B2 RhZn by DFT-PBE → formation energy per atom -0.37 eV per atom
chromium tetrafluoride (P4$_2$/mnm) by DFT-PBE → formation energy per atom -2.42 eV per atom [lab value: CrF4 (phase not stated): formation enthalpy -286.5 kcal/mol (298 K)]
Lu$_3$H$_2$O$_3$F (P4$_2$mc) by r²SCAN+rVV10 → formation energy per atom -3.04 eV per atom
Pd$_3$CrS$_4$ (P4$_2$/m) by DFT-r2SCAN → formation energy per atom -0.53 eV per atom